At the DD-PBE0 on HSE06 geometries level, Nb on Hf's site next to Zr on Hf's site in monoclinic HfO2 [P21/c] (charge -1, spin 1, about C1 symmetry, nucleus: Nb with 7 O at 2.11 to 2.28 Å, part of the defect and with the most spin) (remark: transition-metal guests' couplings missed their lab check; the orbital term is left out, and may be large) shows an axial ⁹³Nb hyperfine coupling b (A∥ = a + 2b) of 26.1 MHz.
At the PBEsol on HSE06 geometries level, Nb on Al's site in alpha-Al2O3 [R-3c] (charge -1, spin 3/2, about C3 symmetry, nucleus: Nb with 6 O at 2.11 to 2.16 Å, part of the defect and with the most spin) (remark: transition-metal guests' couplings missed their lab check; the orbital term is left out, and may be large) shows an axial ⁹³Nb hyperfine coupling b (A∥ = a + 2b) of 1.33 MHz.